DFT results

dissociation of adsorbed MoCl$_{5}$ into adsorbed MoCl$_{4}$ and Cl on Zn-precovered Mo(110) (14.3 Zn atoms per nm²), supercell area of 1.12 nm² by r²SCAN+rVV10//rev-vdW-DF2 (remark: the same calculation in rev-vdW-DF2 missed its lab check on clean surfaces' barriers; the clean surface's value is doubtful) => TS energy shift, covered minus clean surface, gas-referenced 3.25 eV
Ru(acac)3* → Ru(acac)2* + acac* on H-precovered Ru(0001) (7.5 H/nm²), 1.59 nm² cell, acac: acetylacetonate by r²SCAN+rVV10//rev-vdW-DF2 (remark: the same calculation in rev-vdW-DF2 missed its lab check on clean surfaces' barriers; DFT didn't follow the whole path; the clean surface's value is doubtful) => TS energy shift, covered minus clean surface, gas-referenced 0.40 eV